Calculated properties

ordered Ga0.5Al0.5Sb in Pmc2_1, #26
functional: r2SCAN meta-GGA
lowest optical phonon at the zone centre (negative if imaginary): 43.84 cm⁻¹
mean lattice thermal conductivity at 300 K: 38.38 W/(m K)
mean lattice thermal conductivity at 300 K with a single isotope of each element: 39.14 W/(m K)

In7PAs6 in R3m, #160
functional: r2SCAN meta-GGA
lowest optical phonon at the zone centre (negative if imaginary): 25.96 cm⁻¹
mean lattice thermal conductivity at 300 K: 21.99 W/(m K)
lattice thermal conductivity across the c axis at 300 K: 22.35 W/(m K)
mean lattice thermal conductivity at 300 K with a single isotope of each element: 22.02 W/(m K)

InMg7 in Fm-3m, #225
functional: AM05
lowest optical phonon at the zone centre (negative if imaginary): 97.12 cm⁻¹

TiMo2Si2C5 in R3m
functional: DFT (PBEsol)
lowest optical phonon at the zone centre (negative if imaginary): 51.49 cm⁻¹